First-principles data

Q: What does GGA-PBEsol give for a neutral vanadium monovacancy (v<sub>V</sub>) in CV<sub>2</sub> (space group No. 164) (27-site supercell)?
A: The mean outward shift of the defect site's first shell of neighbours is 0.030 Å and the largest shift of a host atom is 0.042 Å.